Calculated properties

IM2 (aqueous Ge–Si cleavage by NH2O⁻, Ge(OH)3-SiH3 cluster model of SiGe) (3 further explicit waters, etchant at 1 mol/L, associative path; at this point: with the bond broken and a new group on the center) was studied in B3LYP-D4/C-PCM, where its internuclear distance of the scissile Ge–Si bond to the leaving group equals 4.191 Å.